{"formula": "In2PAs", "sg": "P-4m2", "case": "at 2 GPa", "xc": "HSE06", "calculated direct gap E_g,dir [eV]": 1.140}
{"formula": "beta-lead difluoride", "xc": "GW (G₀W₀@PBE)", "calculated direct gap E_g,dir [eV]": 6.555, "lab value": "band gap = 5.0 eV (CaF2 type, approximate)"}
{"formula": "tetragonal BiKO6Ti2", "sg": "P4/mmm, #123", "case": "at 10 GPa", "xc": "HSEsol", "calculated direct gap E_g,dir [eV]": 3.875, "lab value": "K0.5Bi0.5TiO3 (alloy, P4mm) at ambient pressure: optical gap = 3.01 eV (ceramic, direct-gap Tauc plot, UV-visible Tauc plot)"}
{"formula": "tetragonal Se4SnZr", "sg": "I-4, #82", "xc": "PBE0@PBE", "calculated direct gap E_g,dir [eV]": 2.658}